With r2SCAN+rVV10, we obtain for the reaction Ru(acac)2(CO)2 → Ru(acac)2(CO)* + CO (Ru(acac)2(CO)2 = bis(acetylacetonato)dicarbonylruthenium) at a full inhibitor layer of (dimethylamino)trimethylsilane (bound by SiMe3(NMe2) + H* → SiC3H9* + C2H7N; 0.7 per nm²) on methylated amorphous SiO2 as a model for SiOCH, with 2.8 Si–CH3 nm⁻² and 1.4 OH nm⁻² (1.45 nm² surface unit cell) (remark: one patch of a glass that a learned potential made; the slab may have a lower form) a reacting Ru-O distance at the transition state of 3.74 Å and a reacting Ru-C distance at the transition state of 3.39 Å.